| compound | symmetry | functional | remark | formation energy per atom [eV atom⁻¹] |
|---|---|---|---|---|
| MoPt3Cu2 | P4/mmm | r²SCAN-L | doubtful: it includes the strain energy of another functional's geometry | -0.22 |